According to DFT-r2SCAN, N1 O3 Ta1 Ti3 (space group Pmm2, no. 25) has a bulk modulus B$_{0}$ of 246 GPa. According to r²SCAN+rVV10, Mg1 O8 Pb2 Sn2 Zn7 (space group P1, no. 1) (NSP calculation) has a theoretical density of 6.79 g/cm³, a cohesive energy of 3.81 eV/atom and a total DOS at the Fermi energy of 0.111 per eV per atom. According to DFT-HSE06, Se3 Sr1 Te1 (space group Pnma, no. 62) has a calculated E$_{g}$^dir of 0.56 eV. At the DFT-r2SCAN level, ilmenite-type ZnSnO3 (space group R-3) shows a bulk modulus B$_{0}$ of 170 GPa. At the r²SCAN+rVV10 level, As3 Ba4 Cs1 Li3 (space group P$\bar{6}$m2, no. 187) (remark: the magnetic order is undecided) shows a maximum atomic magnetic moment μ$_{max}$ of 0.12 Bohr magnetons, a magnetization of 0.02 T and an abs((N_↑ − N_↓)/(N_↑ + N_↓)) at E$_{F}$ of 29 %. According to r²SCAN+rVV10, K1 Sb1 Te2 (space group Fd$\bar{3}$m, no. 227) has a formation enthalpy of -0.58 eV/atom. At the DFT-r2SCAN level, As2 Ge1 O7 (space group P2$_{1}$, no. 4) shows a mean atomic volume of 13.2 Å^3/atom. According to DFT-r2SCAN, the (11-1) surface of Ba2LuBO2N2 (space group C2/m) has a surface energy of 0.89 J/m^2.